{"compound": "B1 yttrium(III) nitride(001) surface", "system": "7.3 Å film", "method": "HSE06@PBE", "ionization energy [eV]": 3.89}
{"compound": "BiSbSe3", "system": "ultrathin sheet", "method": "revTPSS", "remark": "doubtful", "ionization energy [eV]": 5.72}
{"compound": "ordered In0.5Ga0.5N(11-20) surface", "space_group": "No. 156", "system": "10.1 Å film", "method": "HSE06@PBE", "ionization energy [eV]": 6.08}
{"compound": "clausthalite (lead monoselenide)", "system": "(001) facet, 6.2 Å film", "method": "rSCAN", "ionization energy [eV]": 4.62}
{"compound": "ordered Bi2S1.5Te1.5(010) surface", "space_group": "No. 8", "system": "4.2 Å film", "method": "PBEsol", "ionization energy [eV]": 4.87}
{"compound": "tetradymite-type Bi2Se2Te", "system": "ultrathin sheet, 3 layers", "method": "rev-vdW-DF2", "ionization energy [eV]": 5.89}
{"compound": "WSSe", "space_group": "P-3m1", "system": "sheet, 3 layers", "method": "PBE", "remark": "doubtful", "ionization energy [eV]": 4.38}
{"compound": "chromium phosphorus tetrasulfide", "space_group": "No. 12", "system": "ultrathin sheet, 2 layers", "method": "rev-vdW-DF2", "ionization energy [eV]": 5.84}
{"compound": "layered perovskite distrontium titanate(001) surface", "system": "18.8 Å film", "method": "PBEsol", "ionization energy [eV]": 4.10}
{"compound": "KLiAu2S2", "space_group": "Amm2", "system": "(010) surface, 14.7 Å film", "method": "PBE", "remark": "doubtful: the cells may differ in a second way, such as a distortion that only some of them made, so their differences needn't come from the stated change", "ionization energy [eV]": 4.64}
{"compound": "zincblende aluminum monophosphide(110) surface", "space_group": "No. 216", "system": "3.9 Å film", "method": "r2SCAN", "ionization energy [eV]": 6.30}
{"compound": "wurtzite aluminium arsenide(10-10) surface", "system": "10.3 Å film", "method": "HSE06", "ionization energy [eV]": 5.79, "lab value": "AlAs (F-43m): ionisation energy 6 eV"}